{"formula": "Ag in the Σ11 (332) symmetric grain boundary with a [1-10] tilt axis in bcc Mo", "case": "solute coverage 1.07 atoms/nm²", "xc": "RPBE", "remark": "the same calculation in r2SCAN missed its lab check", "segregation energy from its most stable site in bulk Mo (negative if bound) (most stable site) [eV]": -0.86}
{"formula": "SiHCl2 adsorbed on Si-terminated IrSi(011) (b < a < c) precovered with 7.6 Si nm⁻²", "case": "1.57 nm² surface supercell", "xc": "rev-vdW-DF2", "remark": "this method missed its lab check on clean surfaces; a pose with a barely broken bond is lower; an adsorbed state may be short-lived", "formation energy (against HCl(g), SiH4(g) and H2(g)) [eV]": -2.49, "change in adsorption energy from the clean surface (positive if weaker) [eV]": 0.82}
{"formula": "alpha-Al2O3", "case": "Zn–Y complex (Zn_Al–Y_Al), charge 0, spin 1/2, about C1 symmetry, nucleus: Al with 6 O at 1.85 to 1.96 Å, 1.92 Å from the atom with the most spin", "xc": "r2SCAN on HSE06 geometries", "quadrupole coupling eQVzz/h of ²⁷Al [MHz]": 3.00, "net spin on the atom (in its Voronoi cell) [electrons]": -0.004}
{"formula": "missing oxygen atom near the interface of o-HfO2(100) on a-SiO2", "case": "2-coordinated site (all Si) in amorphous SiO2, 2.1 Å away from interface 2", "xc": "TASK", "remark": "one site in one model; not converged with the cell's size; the same calculation in HSE06 missed its lab check", "effective correlation energy U (charge +1) [eV]": -1.96}
{"formula": "Ge(100)-(2×1) with one OH and one H coadsorbed on each dimer in a non-alternating arrangement along the row", "case": "C atom (in C9H17N2Zr; bonded to 3 H and N; one of 4 alike) of the adsorbed product of the step O-H* + ZrCp(NMe2)3 → O-Zr(C5H5)(NMe2)2* + HNMe2, 0.78 nm⁻² coverage", "xc": "r2SCAN ΔSCF on r2SCAN+rVV10 geometries", "remark": "not checked against measurements; the product may have lower forms", "core-level C 1s binding-energy shift (relative to C bonded to 3 H and N in gaseous ZrCp(NMe2)3) [eV]": -0.92, "initial-state part of the C 1s shift (relative to C bonded to 3 H and N in gaseous ZrCp(NMe2)3) [eV]": 0.47, "final-state (screening) part of the C 1s shift (relative to C bonded to 3 H and N in gaseous ZrCp(NMe2)3) [eV]": -1.39}
{"formula": "indium gallium oxide (amorphous, 1 In per 1 Ga)", "case": "Ga atom (bonded to 4 O at 1.82 to 1.89 Å), pristine, quenched model 7", "xc": "r2SCAN", "remark": "such values missed their lab check; a learned potential made the glass", "quadrupole coupling C_Q of ⁷¹Ga [MHz]": 12.6, "field-gradient asymmetry η": 0.56}
{"formula": "ordered Hf0.5Zr0.5O2", "sg": "Pc, No. 7", "case": "Ga–F complex (Ga_Hf–F_O), polar orthorhombic phase, Hf and Zr in alternate (001) planes, charge -1, spin 1/2, on the O site with 2 Hf and 1 Zr at a mean 2.11 Å, about C1 symmetry, nucleus: Zr with 7 O at 2.01 to 2.30 Å, 3.45 Å from the atom with the most spin", "xc": "HSE06", "remark": "this charge is never the stable one; the isotropic part lacks core polarization", "axial ⁹¹Zr hyperfine coupling b (A∥ = a + 2b) [MHz]": -0.81}
{"formula": "adlayer of Cp on Mo/Si-terminated tetragonal MoSi2(110)", "case": "1.61 nm² surface supercell", "xc": "optB88-vdW//rev-vdW-DF2", "remark": "not checked against measurements; the surface itself rearranges; a forced packing, past saturation", "mean formation energy per adsorbate (5.6 per nm², against CH4(g) and H2(g)) [eV]": 6.10}
{"formula": "amorphous InGaZnO_x (In/Ga/Zn molar ratio 1/3/2)", "case": "Ga atom (bonded to 4 O; 2.86 Å from the defect) at interstitial H (charge -1; as a hydroxyl; nearest metals Zn at 2.6 Å, Zn at 2.7 Å, Ga at 2.7 Å, In at 2.8 Å and Ga at 2.9 Å)", "xc": "HSE06 on r2SCAN geometries", "remark": "such values missed their lab check; a learned potential made the glass; metals trap two of the electrons, and in HSE06 such forms are almost never as stable as charge +1", "quadrupole coupling C_Q of ⁷¹Ga [MHz]": 10.2}
{"formula": "Si2CN4", "sg": "Aea2, No. 41", "case": "Ta-for-C substitution", "xc": "r2SCAN", "distance from the Ta atom to its nearest neighbour, N (charge +2) [Å]": 1.80, "displacement of the Ta atom from the lattice site (charge +2) [Å]": 2.05, "distance from the Ta atom to its nearest neighbour, N (charge +1) [Å]": 1.80, "displacement of the Ta atom from the lattice site (charge +1) [Å]": 1.21, "distance from the Ta atom to its nearest neighbour, N (charge 0) [Å]": 1.83, "displacement of the Ta atom from the lattice site (charge 0) [Å]": 1.24}
{"formula": "missing O atom near the interface of amorphous La2O3 with amorphous HfO2", "case": "5.4 Å into the amorphous HfO2 from interface 1, total charge +1, reaction: H in the O vacancy → the vacancy + H on a nearby anion", "xc": "r2SCAN + harmonic transition-state theory", "remark": "one path at one site in one model; a higher saddle may be missing; only H's modes are counted; no tunnelling; not checked against measurements", "kinetic isotope effect on the forward rate, hydrogen over deuterium (at 125 °C)": 0.7, "kinetic isotope effect on the forward rate, hydrogen over deuterium (at 400 °C)": 1.0, "kinetic isotope effect on the reverse rate, hydrogen over deuterium (at 125 °C)": 1.4, "kinetic isotope effect on the reverse rate, hydrogen over deuterium (at 400 °C)": 1.3}
{"formula": "C diffusion away from the bulk at the Al-terminated Al3Ta(110) surface", "case": "1.4 C atoms/nm², from the lowest-energy site at a depth of 2.15–5 Å to the lowest-energy site within 2.15 Å below the surface", "xc": "rev-vdW-DF2", "remark": "not checked against measurements; a whole plane shifted sideways, so it may depend on the slab's size; a lower route may have been missed", "overall barrier (without zero-point energy) [eV]": 2.16, "zero-point correction to the barrier [eV]": -0.04, "rate prefactor (300 °C) [s⁻¹]": 1e+13}
{"formula": "amorphous In-Ga oxide (In:Ga = 3:1)", "case": "O atom (bonded to 3 In and 1 Ga; 2.94 Å from the defect) at an O vacancy holding one H (charge -1; as H on metal; the missing O was bonded to 3 In and 1 Ga; nearest metals In at 2.1 Å, In at 2.2 Å, Ga at 2.5 Å, In at 2.7 Å and In at 3.6 Å)", "xc": "LAK on r2SCAN geometries", "remark": "such values missed their lab check; a learned potential made the glass; it may ionize in a larger cell; metals trap two of the electrons, and in HSE06 such forms are almost never as stable as charge +1", "quadrupole coupling C_Q of ¹⁷O [MHz]": 1.97}
{"formula": "Ta", "sg": "Im-3m, No. 229", "case": "freestanding 2.96-nm-thick (111)-oriented thin film, 31-layer slab at 300 K, current in the [10-1] direction", "xc": "PBEsol on rescaled r2SCAN geometries", "remark": "not checked against measurements; functionals differ widely on its moments", "ballistic conductance per width [G₀/nm]": 29.9, "ballistic conductance per cross-sectional area [×10¹⁵ S/m²]": 0.789, "ratio to the bulk's ballistic conductance per area": 0.440, "ratio to the bulk's conductivity (at the same constant relaxation time)": 0.216}
{"formula": "amorphous In-Zn oxide (In:Zn = 1:5)", "case": "O atom (bonded to 4 Zn; to 1 In and 3 Zn without the defect; 3.93 Å from the defect) at an O vacancy with one H 3.5 Å away (charge -1; as H on metal; the missing O was bonded to 1 In and 3 Zn; the metals nearest to the vacant site are In at 1.6 Å, Zn at 1.9 Å, Zn at 2.6 Å, Zn at 2.6 Å and Zn at 3.0 Å)", "xc": "r2SCAN", "remark": "not checked against measurements; a learned potential made the glass; metals trap two of the electrons, and in HSE06 such forms are almost never as stable as charge +1; includes a lasting rearrangement of the glass; without the cell's charged background, about 0.2 eV higher per unit of positive charge; with the core hole its sign may differ", "initial-state O 1s binding-energy shift (relative to its element's mean in the defect-free film) [eV]": 0.03, "initial-state O 1s binding-energy shift (relative to the same atom without the defect) [eV]": -0.22}
{"formula": "rutile GeO2", "case": "Si–Al complex (Si_Ge–Al_Ge), charge 0, spin 1/2, about Cs symmetry, nucleus: Al with 6 O at 1.84 to 2.01 Å, part of the defect, 2.01 Å from the atom with the most spin", "xc": "PBEsol on HSE06 geometries", "quadrupole coupling eQVzz/h of ²⁷Al [MHz]": -4.17, "net spin on the atom (in its Voronoi cell) [electrons]": -0.004}
{"formula": "amorphous InGaZnO_x (In/Ga/Zn molar ratio 2/1/3)", "case": "In atom (bonded to 5 O; 3.60 Å from the defect) at an O vacancy holding one H (charge +1; as H on metal; the missing O was bonded to 1 Ga and 2 Zn; nearest metals Ga at 1.8 Å, Zn at 1.9 Å, Zn at 2.1 Å, Zn at 2.9 Å and Ga at 3.3 Å)", "xc": "HSE06 on r2SCAN geometries", "remark": "such values missed their lab check, which had only other elements; a learned potential made the glass", "quadrupole coupling C_Q of ¹¹⁵In [MHz]": -232}
{"formula": "gas-phase dissociation Co(EtCp)F → Co(EtCp) + F", "xc": "ωB97M-V//ωB97X-D3(BJ)", "remark": "not checked against measurements", "bond dissociation energy at 0 K [eV]": 5.41}
{"formula": "near-interface O vacancy in the Al-doped HfO2/SiO2/Si(001) gate stack", "case": "0.8 Å into the amorphous SiO2 from interface 2, the first interface of SiO2 with HfO2, total charge 0, reaction: Si-Si + HF → Si-F + H-Si", "xc": "r2SCAN", "remark": "one path at one site in one model; may include a change elsewhere in the stack; not checked against measurements", "forward barrier [eV]": 0.79, "reverse barrier [eV]": 2.28, "reaction energy (final less initial state) [eV]": -1.50}
{"formula": "OH-terminated m-HfO2(-111) (terminal OH: 2.3 nm⁻², bridging OH: 2.3 nm⁻²)", "case": "O atom (in C5O5W; bonded to C; O-C 1.14 Å; one of 2 alike) of the adsorbed product of the step W(CO)6 → W(CO)5* + CO, 0.76 nm⁻² coverage", "xc": "r2SCAN+rVV10", "remark": "the product may have lower forms", "height above the adsorbate-free surface's top heavy atom [Å]": 2.4}
{"formula": "SiCl4 adsorbed on Ni/Si-terminated NiSi(111) precovered with 1.9 Me-amd per nm²", "case": "1.54 nm² cell, Me-amd: N,N'-dimethylacetamidinate", "xc": "optB88-vdW//rev-vdW-DF2", "remark": "the same calculation in rev-vdW-DF2 missed its lab check on clean surfaces; the search may have missed a lower arrangement of the layer; the clean surface's cell may differ in width", "change in adsorption energy from the clean surface (positive if weaker) [eV]": -0.20}
{"formula": "substitutional Sb at the Si site 3.4 Å below the Si/Ti-terminated TiSi(210) surface", "case": "in the b < c < a setting", "xc": "rev-vdW-DF2", "remark": "this method missed its lab check on pure metals", "substitution energy (Sb taken from gaseous SbH3 minus 3/2 H2, Si returned to solid Si) [eV]": 0.45, "segregation energy (from the like site 5.0 Å deep, negative if this site is favored) [eV]": 0.08}
{"formula": "zinc-blende GaAs", "sg": "F-43m", "case": "As on Ga's site next to Ga on As's site, charge +1, spin 1/2, about Cs symmetry, nucleus: Ga with 3 As at 2.43 to 2.48 Å and 1 Ga at 2.49 Å, 2.49 Å from the atom with the most spin, mean of 2 alike", "xc": "r2SCAN on HSE06 geometries", "remark": "probably depends on the cell's size; sensitive to the k-mesh", "net spin on the atom (in its Voronoi cell) [electrons]": 0.109}
{"formula": "aqueous cleavage of the Si-H bond of SiH(NH2)2-H (a cluster model of hydrogen-rich nitride or polysilazane) by F⁻", "case": "microsolvated by 3 extra waters, 1 mol/L etchant, associative route", "xc": "DLPNO-CCSD(T)/CBS//B3LYP-D4 plus ωB97M-V/SMD solvation", "remark": "this method missed its lab check", "Gibbs energy of the reactant complex relative to the separated reactants (25 °C) [kJ/mol]": 35.0, "Gibbs energy of the first transition state relative to the separated reactants (Si-O forms and 2 H transfers, 25 °C) [kJ/mol]": 95.0, "Gibbs energy of the first intermediate relative to the separated reactants (adduct, 25 °C) [kJ/mol]": 11.6, "Gibbs energy of the second transition state relative to the separated reactants (Si-F forms, 25 °C) [kJ/mol]": 69.3, "Gibbs energy of the second intermediate relative to the separated reactants (adduct, 25 °C) [kJ/mol]": 38.7, "Gibbs energy of the third transition state relative to the separated reactants (Si-H breaks, 25 °C) [kJ/mol]": 91.7}
{"formula": "InAlP2 in the P-4m2 structure with 6.25% substitution of Al by Be (6.8×10²⁰ cm⁻³)", "case": "chemically ordered alloy, periodic neutral impurities, r2SCAN lattice of the undoped host, spin-orbit coupling neglected", "xc": "HSE06 on r2SCAN geometries", "remark": "not checked against measurements", "dopant scattering potential for holes (rms matrix element times cell volume, between states 0.55 Å⁻¹ apart and 0.19 eV from the band edge) [eV Å³]": 25}
{"formula": "the gas-phase dissociation SbH2(OSiMe3) → SbH(OSiMe3) + H", "xc": "PBE0-D3(BJ)//ωB97X-D3(BJ)", "remark": "not checked against measurements", "bond dissociation energy at 0 K [eV]": 2.61}
{"formula": "amorphous In-Ga-Zn oxide (In:Ga:Zn = 10:1:1)", "case": "In atom (bonded to 5 O; to 6 O without the defect; 2.47 Å from the defect) at an O vacancy (charge +2; the missing O was bonded to 2 In and 1 Zn; nearest metals Zn at 1.7 Å, In at 2.5 Å, In at 2.6 Å, In at 3.4 Å and In at 3.5 Å)", "xc": "r2SCAN", "remark": "not checked against measurements; a learned potential made the glass; without the cell's charged background, about 0.2 eV higher per unit of positive charge; with the core hole its sign may differ", "initial-state In 1s binding-energy shift (relative to its element's mean in the defect-free film) [eV]": 0.33, "initial-state In 1s binding-energy shift (relative to the same atom without the defect) [eV]": 0.28}
{"formula": "the fourth transition state in the aqueous cleavage of the Si-O bond of SiF-O at a corner of the prism Si6O9, on the edge between its two triangles, whose other corners bear H (a cluster model of SiO2) by acid hydrolysis with H3O⁺", "case": "3 further explicit waters, etchant at 1 mol/L, associative path; at this point: Si-O breaks", "xc": "ωB97M-V/SMD//B3LYP-D4", "remark": "a structure keeps a stray imaginary mode", "Si-O Wiberg bond order (bond to the leaving group)": 0.17, "intrinsic atomic orbital charge on the central Si [e]": 1.91, "intrinsic atomic orbital charge on the leaving O [e]": -0.86}
{"formula": "C on Si's site near the interface of SiO2 on 4H-SiC(11-20)", "case": "2.0 Å into the amorphous SiO2 from interface 2, at a site bonded to 1 C + 3 O", "xc": "HSE06", "remark": "one site in one model; shallow levels aren't counted", "stable charge with the Fermi level at the VBM of 4H-SiC [e]": 1, "stable charge with the Fermi level at the CBM of 4H-SiC [e]": 0.00}
{"formula": "rutile TiO2 supercell (16 formula units) with 2 Al and 1 Mo substituting for Ti atoms", "case": "lowest in energy of the arrangements tried, relaxed to σij = 0, Cm space group", "xc": "r2SCAN+rVV10", "remark": "not checked against measurements", "share of O in the valence band edge": 0.98, "share of Ti in the conduction band edge": 0.43, "share of Mo in the conduction band edge": 0.41, "share of O in the conduction band edge": 0.16}
{"formula": "C on O's site with added H near the interface of amorphous SiO2 on amorphous InGaZnO4 (model 2)", "case": "6.6 Å into the amorphous InGaZnO4 from interface 1", "xc": "r2SCAN", "remark": "one site in one model; shallow levels aren't counted; the passivant doesn't stay bonded at the defect; includes a wider rearrangement of the stack; its depth differs with its charge", "stable charge across the gap of amorphous InGaZnO4 [e]": 7}
{"formula": "am-Ga2O3", "case": "Ga atom (neighbours O at 1.90, 1.91, 1.97 and 2.05 Å; H at 1.57 Å; nearest metal Ga at 3.04 Å; 1.57 Å from the defect) at interstitial H (charge -1; as H on metal; nearest metals Ga at 1.6 Å, Ga at 2.5 Å, Ga at 3.0 Å, Ga at 3.2 Å and Ga at 3.3 Å)", "xc": "r2SCAN", "remark": "such values missed their lab check; a learned potential made the glass; usually not the lowest form at this charge; includes a lasting rearrangement of the glass", "quadrupole coupling C_Q of ⁷¹Ga [MHz]": -20.8, "field-gradient asymmetry η": 0.20}